Computed values

rigid-ion Morse (force field) gives 2H delafossite CuAlO2 (-3.6% isotropic strain within the (0001) plane) a lowest optical phonon frequency at Γ (imaginary shown as negative) of -92.80 cm-1.
GGA-PBEsol gives half-Heusler NbFeBi a lowest optical phonon frequency at Γ (imaginary shown as negative) of 181.9 cm-1, a one-third of the trace of the high-frequency dielectric tensor of 26.20, a static refractive index n(0) averaged over directions of 5.119 and a linear birefringence (e-ray index minus o-ray index) of 0.000.
GGA-PBE predicts that ZnTe (under uniaxial strain of -1.5% in the [110] direction) has a lowest optical phonon frequency at Γ (imaginary shown as negative) of 168.4 cm-1.
PET-OMat-S (machine-learned potential) gives trigonal MnCdSeTe in P3m1 a lowest optical phonon frequency at Γ (imaginary shown as negative) of 57.52 cm-1.
LDA predicts that orthorhombic SiZrO4 in Cmmm has a lowest optical phonon frequency at Γ (imaginary shown as negative) of 128.5 cm-1.
SevenNet-l3i5 (machine-learned potential) gives monoclinic Ta2NbPAs2 in Pm a lowest optical phonon frequency at Γ (imaginary shown as negative) of 62.15 cm-1.
MACE-MPA-0 (machine-learned potential) predicts that rhombohedral YInOSe in R3m has a lowest optical phonon frequency at Γ (imaginary shown as negative) of 73.43 cm-1.
SevenNet-l3i5 (machine-learned potential) predicts that Cu2ScGaO4 in P-3m1 has a lowest optical phonon frequency at Γ (imaginary shown as negative) of 53.06 cm-1.